| formula | symmetry | theory | bulk modulus [GPa] |
|---|---|---|---|
| Ba4PTe2I | No. 139 | PET-OMAD-S (machine-learned potential) | 27 |
| IrRhZnGa | No. 216 | DFT (PBEsol) | 229 |